First-principles data

Task: estimate the DFT-HSE06 result for an O vacancy near the interface of amorphous HfO2 on amorphous InGaZnO4 (1.1 Å into the amorphous HfO2 from interface 1) (remark: one site in one model; shallow levels aren't counted; a nearby site is lower; a lower state of another sort isn't counted; a lower structure may be missing).
Answer: stable charge across the gap of amorphous InGaZnO4 2 e

Q: What does DFT-r2SCAN give for interstitial H near the interface of amorphous SiO2 on amorphous InGaZnO4 (6.0 Å into the amorphous SiO2 from interface 2, bonded to 1 O at charge +1, bonded to 1 Si at charge -1) (remark: one site in one model; shallow levels aren't counted; its depth differs with its charge)?
A: The stable charge across the gap of amorphous InGaZnO4 is 1 e.